| compound | symmetry | functional | result |
|---|---|---|---|
| orthorhombic FeAlO3 | - | r2SCAN+U | electrons per atom (filled shells, Fe 3d) 5.7; band centre from the valence band top (filled shells, Fe 3d) -5.56 eV; electrons per atom (filled shells, Al 3p) 0.7; band centre from the valence band top (filled shells, Al 3p) -4.42 eV; electrons per atom (filled shells, O 2p) 5.2; band centre from the valence band top (filled shells, O 2p) -3.14 eV |
| BaSrPdPt | Amm2 | r2SCAN | permittivity at 633 nm (ε1) 3.1; permittivity at 633 nm (ε2) 11 |